Calculated properties

r2SCAN+rVV10 run on Q³ α-cristobalite SiO2(101) surface (4.9 SiOH nm⁻²), band of the O-H stretch of hydrogen-bonded OH bonded to Si (the higher in wavenumber of 2 such; one mode per cell) at the reacting site before the step Zr-O-H* + HfCl4 → Zr-O-HfCl3* + HCl (earlier: ZrCl4 binds at O-H and loses Cl as HCl, then H2O replaces the grafted group's Cl with OH, releasing HCl (three times)), 1.6 nm² supercell (remark: not checked against measurements) finished: per-cell infrared absorption intensity for light polarized normal to the surface = 350 km/mol
DFT-PBEsol run on β-Si3N4(0001) with 6.0 NH2/nm² and 6.0 NH/nm², band of the N-H stretch of hydrogen-bonded NH bonded to two Si (one mode per cell) at the reacting site after the step N-H* + Si(nPr)(OMe)3 → N-Si(nPr)(OMe)2* + MeOH, 1.5 nm² supercell (remark: not checked against measurements; the product may have lower forms) finished: per-cell infrared absorption intensity for light polarized normal to the surface = 72 km/mol